Q: What does r2SCAN meta-GGA give for diffusion of Mn within the plane of the Σ3 (111)/[1-10] symmetric tilt GB of FCC Cu (remark: this method missed its lab check)?
A: The diffusion activation energy along [1-10], including any defect formation is 1.85 eV, the diffusion activation energy along [11-2], including any defect formation is 1.85 eV, the change in diffusion activation energy from bulk to boundary (direction of lowest activation energy) is -0.03 eV and the activation energy in the easiest direction minus the bulk value, plus the segregation energy is -0.02 eV.

Q: What does DFT (PBEsol) give for C diffusion along the Σ3 (112)[1-10] symmetric tilt grain boundary in bcc Mo (remark: the same calculation in r2SCAN missed its lab check)?
A: The diffusion activation energy along [1-10], including any defect formation is 2.03 eV, the diffusion activation energy along [11-1], including any defect formation is 2.26 eV, the change in diffusion activation energy from bulk to boundary (direction of lowest activation energy) is 0.70 eV and the activation energy in the easiest direction minus the bulk value, plus the segregation energy is -0.63 eV.